DFT results

1. Ca3Al2Ge3O12 (Ia-3d): r²SCAN NN Ge–O separation 1.76 Å, NN Al–O separation 1.92 Å, NN Ca–O separation 2.35 Å